Simulation summary

## Co3PdNi2 (space group P4/mmm), (101) surface, 4.9 Å film
HISS results
electronic DOS in a window of about ±0.2 eV centered on the Fermi energy: 0.231 states/eV per atom
spin polarization near the Fermi level: -1.65 %
max. atomic spin moment m_s: 2.386 μB

## Rh2CoAl (space group P3m1), (11-20) surface, 4.0 Å film
r²SCAN results
electronic DOS in a window of about ±0.2 eV centered on the Fermi energy: 0.853 states/eV per atom
spin polarization near the Fermi level: -22.11 %
max. atomic spin moment m_s: 2.054 μB

## MgV2Se4 (space group C2/m)
rMS-RPBEl results
electronic DOS in a window of about ±0.2 eV centered on the Fermi energy: 0.455 states/eV per atom

## SrInP (space group Pnma), (100) face, 11.1 Å thick film
LDA results
electronic DOS in a window of about ±0.2 eV centered on the Fermi energy: 0.431 states/eV per atom

## WReSSe₃ (space group Pmn2₁), two-dimensional structure, 2-layer stack
r2SCAN+D3(BJ) results
remark: doubtful: the cells may differ in a second way, such as a distortion that only some of them made, so their differences needn't come from the stated change
electronic DOS in a window of about ±0.2 eV centered on the Fermi energy: 0.450 states/eV per atom

## BaRu₂Ge₂ (space group Fddd), (010) face, 13.1 Å thick film
GGA-PBEsol results
electronic DOS in a window of about ±0.2 eV centered on the Fermi energy: 0.637 states/eV per atom

## 1T-PtSe₂
r²SCAN results
electronic DOS in a window of about ±0.2 eV centered on the Fermi energy: 0.231 states/eV per atom
average Fermi velocity: 4.140 10⁵ m/s

## InSb₂Se (space group R3m), two-dimensional structure, 3-layer stack
LDA results
electronic DOS in a window of about ±0.2 eV centered on the Fermi energy: 0.396 states/eV per atom

## ordered MoGe₀.₅Si₁.₅ (space group P4mm)
LDA (VWN) results
electronic DOS in a window of about ±0.2 eV centered on the Fermi energy: 0.106 states/eV per atom

## MgTaGe (space group P4/nmm)
HSE12s results
electronic DOS in a window of about ±0.2 eV centered on the Fermi energy: 0.328 states/eV per atom

## PtSn2 (space group P21/c), (010) surface, 13.1 Å film
MS-PBEl results
electronic DOS in a window of about ±0.2 eV centered on the Fermi energy: 0.416 states/eV per atom

## BaAg₂Al (space group P6₃/mmc), (101̄0) face, 4.0 Å thick film
r2SCAN+SOC results
electronic DOS in a window of about ±0.2 eV centered on the Fermi energy: 0.835 states/eV per atom

## W2Cr (space group I4/mmm), (110) surface, 10.8 Å film
HSE06 results
electronic DOS in a window of about ±0.2 eV centered on the Fermi energy: 0.553 states/eV per atom

## ZrCrB (space group P4/nmm), (001) surface, 6.7 Å film
HSE06 results
electronic DOS in a window of about ±0.2 eV centered on the Fermi energy: 0.689 states/eV per atom

## Sc₃Ru₂Cu (space group P4/mmm), (110) face, 6.8 Å thick film
vdW-DF-C09 results
remark: doubtful
electronic DOS in a window of about ±0.2 eV centered on the Fermi energy: 0.914 states/eV per atom

## Ba₂Au₂Sn (space group Immm)
r²SCAN results
electronic DOS in a window of about ±0.2 eV centered on the Fermi energy: 0.286 states/eV per atom